Simulation summary

| Compound | Space group | Functional | Theoretical E_gap [eV] |
|---|---|---|---|
| CsCl-type LaIn | Pm-3m, cubic | HSE06 | 0.0 |
| Sc₂Ni₂GaSi | C2/m, monoclinic | HSE06 | 0.0 |
| CuNi5Ag6Al4 | Fmm2 | HSE06 | 0.0 |
| TiCoGeSi | Pmn21 | HSE06 | 0.0 |